Relaxed structures from a DFT study of C on As's site next to Ga on As's site in GaAs (F-43m)

They can include metastable forms and reference structures, such as a clean host or a free molecule. Learned potentials proposed many of the starting structures, and made any amorphous part.

A periodic cell (As126CGa129, charge -1), relaxed in DD-r2SCAN (8.6% exact exchange):
256
Lattice="-11.3151 11.3151 11.3151 11.3151 -11.3151 11.3151 11.3151 11.3151 -11.3151" pbc="T T T"
Ga 11.316 11.311 -11.313
Ga 8.502 11.302 -8.491
As 9.924 9.873 -7.077
As 7.08 12.722 -7.077
Ga 5.654 5.66 -5.656
Ga 11.331 5.656 -5.65
Ga 14.147 8.432 -5.656
Ga 8.487 8.484 -5.657
Ga 5.659 11.318 -5.659
Ga 11.324 11.296 -5.658
As 15.597 6.949 -4.277
As 7.068 4.241 -4.24
As 4.243 7.077 -4.235
As 9.899 7.067 -4.246
As 7.071 9.902 -4.242
As 12.742 9.873 -4.243
As 4.249 12.739 -4.245
As 9.905 12.719 -4.243
Ga 16.871 2.907 -2.897
Ga 5.654 2.823 -2.823
Ga 14.112 5.63 -2.827
Ga 8.486 5.655 -2.829
Ga 5.653 8.5 -2.816
Ga 11.305 8.482 -2.826
Ga 2.839 11.327 -2.827
Ga 8.478 11.32 -2.822
Ga 5.653 14.155 -2.824
Ga 2.829 16.969 -2.824
As 18.348 1.466 -1.457
As 12.728 1.419 -1.42
As 4.24 4.24 -1.41
As 9.92 4.237 -1.437
As 15.505 4.242 -1.376
As 1.422 7.077 -1.407
As 7.068 7.069 -1.416
As 12.72 7.072 -1.416
As 4.247 9.927 -1.392
As 9.894 9.902 -1.415
As 7.063 12.737 -1.408
As 4.239 15.56 -1.404
As 1.415 18.386 -1.407
Ga 16.978 0.025 -0.023
Ga 2.824 2.821 0.002
Ga 8.497 2.826 -0.011
Ga 14.114 2.834 0.026
Ga 0.016 5.658 0.018
Ga 5.654 5.658 0.003
Ga 11.306 5.658 0.002
Ga 16.965 5.657 -0.008
Ga 2.833 8.493 0.004
Ga 8.475 8.488 -0.002
Ga 14.139 8.48 0
Ga -0.001 11.316 0
Ga 11.305 11.319 0.001
Ga 5.646 11.36 0.042
Ga 2.821 14.132 0.009
Ga 8.441 14.15 0.042
Ga 0.034 16.969 0.036
Ga 2.837 19.753 0.046
As 18.386 -1.405 1.404
As 4.243 1.403 1.419
As 9.895 1.406 1.417
As 15.553 1.415 1.415
As 21.21 1.416 1.405
As 1.429 4.24 1.431
As 7.077 4.24 1.409
As 12.702 4.245 1.438
As -1.409 7.077 1.424
As 4.246 7.075 1.421
As 9.892 7.078 1.415
As 15.554 7.071 1.419
As 1.414 9.904 1.416
As 7.061 9.9 1.406
As 12.724 9.902 1.412
As 9.893 12.734 1.415
As -1.409 18.386 1.417
As 1.418 21.202 1.42
As 4.241 12.792 1.468
As 6.996 15.538 1.474
As 1.456 15.551 1.457
As 4.226 18.302 1.481
Ga 2.835 -0.021 2.837
Ga 8.483 -0.016 2.834
Ga 14.142 -0.001 2.828
Ga 0 2.821 2.826
Ga 5.66 2.825 2.828
Ga 11.296 2.826 2.843
Ga 16.974 2.828 2.825
Ga 2.839 5.658 2.84
Ga 8.479 5.662 2.832
Ga 14.132 5.664 2.834
Ga 0.003 8.493 2.835
Ga 5.648 8.5 2.838
Ga 11.292 8.508 2.834
Ga -2.829 11.327 2.841
Ga 2.819 11.336 2.821
Ga 8.428 11.354 2.818
Ga 0.007 14.132 2.822
Ga -2.825 16.969 2.831
Ga 0.045 19.753 2.839
Ga 5.419 14.349 3.033
Ga 3.005 16.722 3.007
As 9.871 -1.454 4.249
As 15.56 -1.414 4.241
As 1.418 1.403 4.244
As 7.069 1.405 4.245
As 12.715 1.403 4.245
As -1.412 4.24 4.242
As 15.553 4.243 4.243
As -4.237 7.077 4.244
As 1.419 7.075 4.247
As 7.07 7.081 4.247
As 12.713 7.085 4.245
As -1.394 9.927 4.249
As 4.243 9.925 4.245
As 9.869 9.937 4.238
As 1.466 12.792 4.243
As 6.997 12.786 4.189
C 4.193 15.517 4.195
As -1.406 15.56 4.24
As 1.479 18.302 4.227
As 4.25 -1.451 4.252
As 4.252 4.24 4.254
As 9.887 4.245 4.253
As -4.247 12.739 4.251
Ga 5.223 16.853 5.224
Ga 3.031 14.349 5.421
Ga 0.04 11.36 5.648
Ga 8.465 -2.887 5.69
Ga 14.146 -2.829 5.655
Ga 5.653 -0.015 5.655
Ga 11.299 -0.022 5.658
Ga -2.825 2.823 5.656
Ga 2.826 2.825 5.661
Ga 8.479 2.824 5.663
Ga 14.135 2.825 5.657
Ga -5.657 5.66 5.656
Ga 0.002 5.658 5.656
Ga 5.665 5.663 5.667
Ga 11.308 5.663 5.662
Ga -2.817 8.5 5.655
Ga 2.836 8.5 5.65
Ga 8.48 8.506 5.661
Ga 14.134 8.492 5.662
Ga -5.661 11.318 5.661
Ga 5.658 11.365 5.66
Ga -2.825 14.155 5.655
As 4.188 12.786 6.998
As 1.473 15.538 6.998
As 12.724 -7.071 7.071
As 9.94 -4.224 7.097
As 7.068 -1.429 7.07
As 12.749 -1.399 7.071
As 4.243 1.405 7.07
As 9.895 1.407 7.072
As -4.242 4.241 7.07
As 1.408 4.24 7.079
As 7.081 4.246 7.082
As 12.724 4.245 7.072
As -1.418 7.069 7.07
As 4.245 7.081 7.071
As 9.898 7.083 7.075
As 15.553 7.073 7.072
As -4.244 9.902 7.073
As 1.405 9.9 7.062
As 7.065 9.923 7.067
As -7.078 12.722 7.082
As -1.41 12.737 7.065
Ga 7.215 -7.167 7.216
Ga 2.816 11.354 8.429
Ga 0.041 14.15 8.443
Ga 11.288 -8.478 8.481
Ga 14.138 -5.659 8.488
Ga 8.485 -5.621 8.486
Ga 5.688 -2.887 8.467
Ga 11.342 -2.808 8.486
Ga 2.832 -0.016 8.484
Ga 8.487 -0.013 8.489
Ga -0.013 2.826 8.499
Ga 5.661 2.824 8.481
Ga 11.311 2.826 8.487
Ga -2.831 5.655 8.488
Ga 2.83 5.662 8.481
Ga 8.499 5.663 8.501
Ga -5.659 8.484 8.489
Ga -0.004 8.488 8.477
Ga 5.659 8.506 8.482
Ga 11.311 8.496 8.495
Ga -8.492 11.302 8.504
Ga -2.824 11.32 8.48
Ga 8.472 11.358 8.473
As 12.718 -9.899 9.897
As 9.916 -7.044 9.918
As 7.096 -4.224 9.942
As 4.247 -1.454 9.873
As 9.905 -1.417 9.906
As 1.416 1.406 9.896
As 7.07 1.407 9.897
As 12.726 1.415 9.897
As -1.438 4.237 9.922
As 4.251 4.245 9.889
As 9.919 4.246 9.92
As -4.248 7.067 9.9
As 1.414 7.078 9.893
As 7.074 7.083 9.899
As -7.079 9.873 9.925
As -1.417 9.902 9.896
As 4.236 9.937 9.871
As 9.889 9.923 9.891
As -4.244 12.719 9.907
Ga 8.48 -8.478 11.29
Ga 8.484 -2.808 11.343
Ga 5.656 -0.022 11.301
Ga 2.841 2.826 11.298
Ga 8.485 2.826 11.313
Ga -5.652 5.656 11.332
Ga 0 5.658 11.308
Ga 5.66 5.663 11.309
Ga -2.828 8.482 11.306
Ga 2.832 8.508 11.294
Ga 8.493 8.496 11.313
Ga -5.659 11.296 11.326
Ga -0.001 11.319 11.306
As 7.07 -7.071 12.726
As 4.244 1.403 12.716
As 9.896 1.415 12.728
As 1.436 4.245 12.704
As 7.07 4.245 12.726
As -1.418 7.072 12.722
As 4.243 7.085 12.715
As -4.245 9.873 12.744
As 1.41 9.903 12.725
As 7.069 -1.399 12.751
Ga 8.486 -5.659 14.14
Ga 5.653 -2.829 14.148
Ga 2.826 -0.001 14.144
Ga 0.025 2.834 14.116
Ga 5.655 2.825 14.137
Ga -2.829 5.63 14.113
Ga 2.833 5.664 14.133
Ga -5.658 8.432 14.149
Ga -0.002 8.48 14.14
Ga 5.66 8.492 14.135
As -1.378 4.242 15.506
As 4.239 -1.414 15.562
As 1.414 1.415 15.554
As 4.241 4.243 15.555
As -4.279 6.949 15.598
As 1.418 7.071 15.555
As 7.07 7.073 15.555
Ga -2.898 2.907 16.873
Ga -0.024 0.025 16.979
Ga 2.823 2.828 16.976
Ga -0.01 5.657 16.966
As 1.403 -1.405 18.388
As -1.458 1.466 18.35

A periodic cell (As126CGa129, charge +1), relaxed in r2SCAN:
256
Lattice="-11.3357 11.3357 11.3357 11.3357 -11.3357 11.3357 11.3357 11.3357 -11.3357" pbc="T T T"
Ga 11.339 8.507 -8.5
Ga 8.506 11.34 -8.5
As 7.114 7.115 -7.068
As 12.756 7.088 -7.084
As 9.933 9.933 -7.085
As 7.087 12.756 -7.084
Ga 11.343 5.675 -5.66
Ga 8.527 8.528 -5.653
Ga 5.674 11.344 -5.66
As 7.087 4.274 -4.25
As 4.273 7.087 -4.251
As 12.756 4.257 -4.24
As 9.929 7.091 -4.243
As 7.091 9.929 -4.243
As 4.256 12.757 -4.24
Ga 11.335 2.837 -2.831
Ga 17.003 2.834 -2.832
Ga 8.511 5.679 -2.826
Ga 14.168 5.681 -2.815
Ga 5.678 8.511 -2.827
Ga 11.343 8.508 -2.822
Ga 2.836 11.336 -2.831
Ga 8.507 11.343 -2.822
Ga 5.68 14.169 -2.815
Ga 2.833 17.003 -2.832
As 12.753 1.415 -1.413
As 4.243 4.244 -1.429
As 9.922 4.25 -1.414
As 15.586 4.252 -1.412
As 7.085 7.086 -1.414
As 12.756 7.105 -1.39
As 4.25 9.922 -1.414
As 9.916 9.917 -1.413
As 1.414 12.754 -1.413
As 7.104 12.757 -1.39
As 4.251 15.586 -1.412
Ga 11.326 0.004 -0.004
Ga 2.827 2.828 -0.01
Ga 8.481 2.836 -0.021
Ga 14.169 2.838 0.004
Ga 5.663 5.663 -0.01
Ga 11.336 5.672 0.007
Ga 16.995 5.671 0.008
Ga 2.835 8.482 -0.021
Ga 8.5 8.501 0.005
Ga 0.003 11.327 -0.004
Ga 5.672 11.336 0.007
Ga 11.32 11.321 0.024
Ga 2.837 14.169 0.004
Ga 5.671 16.996 0.008
As 12.754 -1.415 1.426
As 18.424 -1.414 1.413
As 4.248 1.415 1.412
As 9.906 1.419 1.408
As 15.594 1.418 1.411
As 1.415 4.248 1.412
As 7.078 4.248 1.412
As 12.752 4.25 1.422
As 4.248 7.079 1.412
As 9.913 7.078 1.418
As 15.577 7.087 1.428
As 1.418 9.907 1.408
As 7.078 9.913 1.418
As -1.416 12.755 1.426
As 4.25 12.752 1.422
As 1.418 15.594 1.411
As 7.087 15.577 1.428
As -1.414 18.425 1.413
Ga 2.837 -0.003 2.833
Ga 8.498 -0.002 2.825
Ga 14.174 0.011 2.837
Ga -0.004 2.837 2.833
Ga 5.665 2.831 2.828
Ga 11.327 2.837 2.831
Ga 17.006 2.835 2.834
Ga 2.83 5.665 2.828
Ga 8.496 5.666 2.832
Ga 14.159 5.672 2.847
Ga -0.003 8.498 2.825
Ga 5.666 8.496 2.832
Ga 11.315 8.507 2.833
Ga 2.836 11.327 2.831
Ga 8.506 11.316 2.833
Ga 0.01 14.175 2.837
Ga 5.672 14.16 2.847
Ga 2.835 17.007 2.834
Ga 17.019 -2.819 2.855
Ga -2.819 17.02 2.855
As 4.257 -1.425 4.248
As 1.423 1.423 4.248
As -1.426 4.258 4.248
As 12.747 -4.265 4.296
As 9.917 -1.422 4.26
As 15.588 -1.408 4.256
As 7.084 1.413 4.252
As 12.748 1.421 4.253
As 4.256 4.256 4.25
As 9.914 4.25 4.251
As 15.586 4.25 4.254
As 1.412 7.084 4.252
As 7.097 7.098 4.252
As 12.746 7.093 4.255
As -1.422 9.918 4.26
As 4.25 9.914 4.251
As 9.951 9.952 4.257
As -4.266 12.748 4.296
As 1.42 12.748 4.253
As 7.092 12.746 4.255
As -1.408 15.589 4.256
As 4.25 15.587 4.254
Ga 5.668 -5.669 5.674
Ga 2.836 -2.83 5.672
Ga 8.496 -2.846 5.67
Ga 14.19 -2.827 5.683
Ga 0.01 0.011 5.672
Ga 5.665 -0.003 5.667
Ga 11.333 0.002 5.673
Ga -2.831 2.836 5.672
Ga 2.839 2.839 5.666
Ga 8.499 2.834 5.666
Ga 14.17 2.834 5.676
Ga -5.669 5.669 5.674
Ga -0.004 5.665 5.667
Ga 5.676 5.677 5.663
Ga 11.335 5.67 5.665
Ga -2.847 8.497 5.67
Ga 2.833 8.5 5.666
Ga 8.527 8.528 5.662
Ga 0.001 11.334 5.673
Ga 5.67 11.335 5.665
Ga -2.828 14.191 5.683
Ga 2.833 14.17 5.676
As 9.915 -4.26 7.086
As 4.248 -4.247 7.092
As 1.419 -1.414 7.088
As 7.079 -1.42 7.09
As 12.749 -1.417 7.088
As -1.414 1.42 7.088
As 4.249 1.415 7.085
As 9.906 1.415 7.095
As -4.248 4.249 7.092
As 1.415 4.249 7.085
As 7.084 4.252 7.085
As 12.746 4.252 7.09
As -1.42 7.08 7.09
As 4.251 7.085 7.085
As 9.919 7.09 7.081
As 15.582 7.083 7.085
As -4.261 9.916 7.085
As 1.415 9.907 7.095
As 7.09 9.92 7.081
As 4.251 12.746 7.09
As -1.417 12.75 7.088
As 7.082 15.583 7.085
Ga 14.18 -5.713 8.441
Ga -5.713 14.181 8.441
Ga 8.495 -5.673 8.503
Ga 5.664 -2.831 8.512
Ga 11.335 -2.845 8.498
Ga 2.827 0.007 8.508
Ga 8.489 -0.005 8.514
Ga 0.007 2.827 8.508
Ga 5.665 2.833 8.496
Ga 11.33 2.829 8.506
Ga -2.832 5.665 8.512
Ga 2.832 5.666 8.496
Ga 8.501 5.673 8.497
Ga -5.674 8.495 8.503
Ga -0.005 8.489 8.514
Ga 5.672 8.502 8.497
Ga 11.34 8.541 8.459
Ga -2.846 11.336 8.498
Ga 2.828 11.331 8.506
Ga 8.54 11.341 8.458
As 9.931 -7.089 9.896
As 7.078 -4.251 9.925
As 12.76 -4.282 9.882
As 4.233 -1.414 9.933
As 9.913 -1.422 9.922
As 1.407 1.408 9.934
As 7.053 1.416 9.947
As -1.415 4.233 9.932
As 4.243 4.244 9.916
As 9.91 4.259 9.927
As -4.252 7.079 9.925
As 1.415 7.054 9.947
As 7.085 7.085 9.922
As 12.748 7.108 9.893
As -7.09 9.932 9.896
As -1.422 9.914 9.922
As 4.258 9.911 9.927
As 9.923 9.923 9.907
As 7.107 12.749 9.893
As -4.282 12.761 9.882
Ga 8.508 -8.505 11.323
Ga 11.338 -5.675 11.321
Ga 8.495 -2.837 11.338
Ga 2.833 2.834 11.336
Ga 8.503 2.818 11.337
Ga 5.658 5.659 11.319
Ga 11.342 5.683 11.325
Ga -8.506 8.509 11.323
Ga -2.837 8.496 11.338
Ga 2.818 8.503 11.337
Ga 8.506 8.507 11.331
Ga -5.676 11.339 11.321
Ga 5.683 11.342 11.325
Ga 2.82 -2.801 11.386
Ga 5.632 -0.007 11.37
Ga -2.802 2.821 11.386
Ga -0.008 5.633 11.37
As 9.921 -9.917 12.747
As 7.087 -7.084 12.746
As 9.916 -4.254 12.747
As -7.085 7.088 12.746
As -9.917 9.922 12.747
As -4.255 9.917 12.747
As 1.407 -1.375 12.811
As 7.065 -1.416 12.768
As -1.376 1.408 12.811
As 4.126 1.374 12.826
As 1.374 4.126 12.826
As 7.066 4.269 12.781
As -1.417 7.066 12.768
As 4.268 7.067 12.781
Ga 5.726 2.688 14.059
Ga 2.687 5.727 14.058
Ga 8.486 -5.658 14.169
Ga 5.61 -2.799 14.188
Ga 8.504 -0.009 14.158
Ga -2.799 5.611 14.188
Ga -5.658 8.487 14.169
Ga -0.01 8.505 14.158
Ga 2.543 0.167 14.408
Ga 0.167 2.544 14.408
As 7.058 -4.232 15.583
As 4.164 -1.36 15.575
C 1.326 1.326 15.564
As -1.36 4.165 15.575
As -4.232 7.059 15.583
Ga 4.149 4.153 15.788
Ga 2.499 2.499 16.664
Ga 0.168 0.168 16.772
Ga 5.669 5.669 16.941
Ga 2.829 -2.823 17.014
Ga 5.615 -0.027 17.017
Ga -2.824 2.83 17.014
Ga -0.027 5.616 17.017
As 1.393 -1.358 18.346
As -1.358 1.393 18.346
As 4.174 1.465 18.314
As 1.464 4.174 18.314
Ga 2.815 0.001 19.794
Ga 0.001 2.816 19.794
As 1.418 1.418 21.234
Ga 0.001 0.002 22.662

A periodic cell (As126CGa129, net moment 1 μB), relaxed in r2SCAN:
256
Lattice="-11.3357 11.3357 11.3357 11.3357 -11.3357 11.3357 11.3357 11.3357 -11.3357" pbc="T T T"
Ga 8.519 11.324 -8.498
As 9.944 9.891 -7.088
As 7.094 12.746 -7.084
Ga 5.668 5.675 -5.668
Ga 11.352 5.671 -5.665
Ga 14.18 8.444 -5.675
Ga 8.504 8.502 -5.667
Ga 5.669 11.339 -5.665
Ga 11.347 11.318 -5.668
As 7.084 4.253 -4.25
As 15.642 6.958 -4.316
As 9.919 7.082 -4.254
As 12.77 9.89 -4.254
As 4.252 12.757 -4.251
As 4.254 7.093 -4.244
As 7.086 9.922 -4.249
As 9.924 12.744 -4.249
Ga 14.144 5.674 -2.865
Ga 5.669 2.832 -2.829
Ga 16.88 2.843 -2.836
Ga 2.838 5.671 -2.829
Ga 8.504 5.671 -2.834
Ga 5.667 8.518 -2.821
Ga 11.328 8.503 -2.835
Ga 2.836 11.342 -2.83
Ga 8.494 11.344 -2.828
Ga 5.659 14.182 -2.828
Ga 2.834 17.001 -2.829
As 18.412 1.473 -1.454
As 1.416 1.415 -1.415
As 12.752 1.429 -1.428
As 9.939 4.247 -1.44
As 4.254 4.25 -1.412
As 15.548 4.283 -1.396
As 1.428 7.09 -1.409
As 7.084 7.089 -1.414
As 12.745 7.087 -1.421
As 4.256 9.944 -1.397
As 9.913 9.924 -1.417
As 7.076 12.764 -1.412
As 4.245 15.59 -1.407
As 1.417 18.42 -1.41
Ga 0.005 -0.004 0.005
Ga 16.996 0.024 -0.015
Ga 2.836 2.832 0.005
Ga 8.514 2.833 -0.011
Ga 14.148 2.831 0.017
Ga 0.026 5.678 0.027
Ga 5.67 5.671 0.005
Ga 11.329 5.671 -0.004
Ga 2.841 8.511 0.006
Ga 8.495 8.511 0.003
Ga 14.168 8.498 -0.006
Ga 11.328 11.34 -0.001
Ga 5.655 11.384 0.036
Ga 2.816 14.165 0.008
Ga 8.45 14.186 0.04
Ga 0.032 16.997 0.032
Ga 2.843 19.79 0.045
As 12.749 -1.413 1.413
As 18.425 -1.401 1.404
As -1.415 1.415 1.418
As 4.254 1.408 1.423
As 9.915 1.409 1.419
As 15.585 1.425 1.42
As 1.435 4.25 1.436
As 7.092 4.248 1.412
As 12.737 4.258 1.428
As -1.409 7.091 1.429
As 4.256 7.09 1.424
As 9.912 7.092 1.418
As 1.416 9.921 1.417
As 7.071 9.93 1.417
As -1.41 18.42 1.418
As 1.423 21.241 1.424
As 4.244 12.811 1.46
As 1.459 15.591 1.459
As 7.005 15.571 1.48
As 4.232 18.338 1.483
Ga 17.003 -2.825 2.825
Ga 2.841 -0.017 2.841
Ga 8.497 -0.018 2.84
Ga 14.164 -0.002 2.836
Ga 0.005 2.832 2.837
Ga 5.673 2.831 2.834
Ga 11.325 2.828 2.841
Ga 17.008 2.836 2.84
Ga -2.829 5.671 2.839
Ga 2.848 5.671 2.848
Ga 8.498 5.671 2.835
Ga 14.163 5.674 2.839
Ga 0.005 8.511 2.842
Ga 5.662 8.515 2.844
Ga 11.319 8.521 2.835
Ga -2.831 11.342 2.837
Ga 2.821 11.359 2.821
Ga 8.458 11.378 2.829
Ga 0.008 14.165 2.817
Ga -2.829 17.001 2.834
Ga 0.045 19.789 2.844
Ga 5.396 14.387 3.017
Ga 3.021 16.76 3.021
As 12.757 -4.248 4.247
As 18.421 -4.245 4.244
As 15.589 -1.413 4.25
As 4.248 9.942 4.248
As 9.888 9.954 4.249
As 1.461 12.811 4.245
As 6.984 12.824 4.206
C 4.181 15.548 4.18
As -1.407 15.59 4.245
As 1.483 18.338 4.232
As 9.888 -1.459 4.261
As 4.258 -1.449 4.258
As 1.422 1.408 4.254
As 7.083 1.408 4.252
As 12.739 1.406 4.255
As 4.261 4.248 4.261
As -1.412 4.25 4.255
As 9.912 4.252 4.255
As 15.582 4.252 4.255
As -4.245 7.093 4.255
As 1.423 7.09 4.256
As 7.084 7.091 4.253
As 12.738 7.098 4.253
As -1.397 9.945 4.256
As -4.251 12.758 4.253
Ga 5.354 16.661 5.35
Ga 3.019 14.388 5.397
Ga 11.338 -5.656 5.677
Ga 8.463 -2.906 5.684
Ga 14.172 -2.832 5.668
Ga 5.665 -0.017 5.666
Ga 11.317 -0.024 5.67
Ga -2.829 2.832 5.67
Ga 2.834 2.831 5.673
Ga 8.498 2.827 5.67
Ga 14.161 2.83 5.671
Ga -5.668 5.675 5.669
Ga 0.005 5.671 5.67
Ga 5.676 5.67 5.677
Ga 11.331 5.67 5.671
Ga -2.821 8.518 5.667
Ga 2.844 8.515 5.662
Ga 8.499 8.51 5.67
Ga -5.666 11.34 5.67
Ga 0.036 11.384 5.656
Ga 5.67 11.363 5.671
Ga -2.828 14.182 5.66
Ga 7.034 -6.991 7.037
As 4.207 12.825 6.986
As 1.48 15.571 7.005
As 12.757 -7.081 7.086
As 9.927 -4.259 7.112
As 7.08 -1.439 7.081
As 12.759 -1.415 7.086
As 4.252 1.408 7.084
As 9.912 1.408 7.084
As 1.412 4.248 7.093
As -4.25 4.253 7.085
As 7.093 4.251 7.094
As 12.748 4.252 7.086
As -1.415 7.089 7.084
As 4.253 7.091 7.085
As 9.918 7.091 7.088
As -4.25 9.923 7.086
As 1.418 9.931 7.072
As 7.079 9.93 7.08
As -7.085 12.747 7.095
As -1.412 12.764 7.077
Ga 11.334 -8.486 8.511
Ga 8.497 -5.733 8.499
Ga 5.684 -2.907 8.464
Ga 11.346 -2.832 8.506
Ga 2.839 -0.018 8.497
Ga 8.498 -0.017 8.499
Ga -0.012 2.832 8.514
Ga 5.669 2.827 8.498
Ga 11.33 2.83 8.501
Ga -2.834 5.671 8.504
Ga 2.835 5.671 8.498
Ga 8.514 5.668 8.514
Ga -5.667 8.502 8.504
Ga 0.003 8.511 8.496
Ga 5.67 8.51 8.5
Ga 11.333 8.508 8.509
Ga -8.499 11.324 8.519
Ga -2.828 11.344 8.495
Ga 2.829 11.379 8.458
Ga 8.488 11.356 8.489
Ga 0.04 14.186 8.45
As 7.111 -4.258 9.929
As 4.261 -1.459 9.889
As 9.92 -1.422 9.921
As 1.419 1.409 9.915
As 7.084 1.408 9.913
As 12.747 1.416 9.914
As -1.44 4.247 9.939
As 4.255 4.252 9.913
As 9.935 4.253 9.936
As -4.255 7.083 9.919
As 1.418 7.092 9.912
As 7.088 7.091 9.919
As -7.089 9.891 9.944
As -1.417 9.924 9.913
As 9.912 9.937 9.913
As 4.249 9.954 9.888
As -4.25 12.744 9.924
As 9.951 -7.066 9.952
Ga 8.51 -8.486 11.336
Ga 5.676 -5.656 11.339
Ga 8.506 -2.831 11.347
Ga 5.669 -0.024 11.317
Ga 11.333 0 11.334
Ga 2.841 2.828 11.325
Ga 8.501 2.83 11.331
Ga -0.005 5.671 11.329
Ga 5.671 5.67 11.332
Ga -2.835 8.503 11.328
Ga 2.835 8.521 11.32
Ga 8.508 8.507 11.334
Ga -5.669 11.319 11.346
Ga -0.001 11.34 11.329
Ga -5.666 5.672 11.352
As 1.412 -1.413 12.75
As 4.254 1.406 12.74
As 9.914 1.417 12.748
As 1.427 4.258 12.738
As 7.085 4.252 12.748
As -1.422 7.087 12.744
As 4.252 7.098 12.739
As 7.086 -7.081 12.758
As 4.247 -4.248 12.758
As 7.085 -1.414 12.76
As -1.429 1.429 12.752
As -4.254 9.891 12.769
Ga 0.016 2.832 14.149
Ga -2.866 5.676 14.143
Ga 5.668 -2.832 14.173
Ga 2.836 -0.002 14.165
Ga 5.67 2.83 14.161
Ga 2.838 5.674 14.164
Ga -5.675 8.445 14.179
Ga -0.007 8.498 14.168
As -1.398 4.284 15.548
As 4.249 -1.413 15.59
As 1.419 1.425 15.585
As 4.254 4.252 15.582
As -4.317 6.96 15.639
Ga -2.838 2.842 16.877
Ga 2.824 -2.824 17.003
Ga -0.017 0.025 16.996
Ga 2.839 2.837 17.009
As 4.243 -4.244 18.422
As 1.402 -1.4 18.425
As -1.457 1.474 18.413
